Simulation summary

Within DFT (PBEsol), AgSr (P4/mmm) (remark: doubtful: the cell and its end members may not have kept one structure) is found to have a mixing energy relative to Sr and Ag in the Fm-3m structure of -222.8 meV atom⁻¹.
Within PET-OMAD-S (machine-learned potential), Sr3Ag (Pm-3m) (remark: doubtful: the cell and its end members may not have kept one structure) is found to have a mixing energy relative to Sr and Ag in the Fm-3m structure of 69.07 meV atom⁻¹.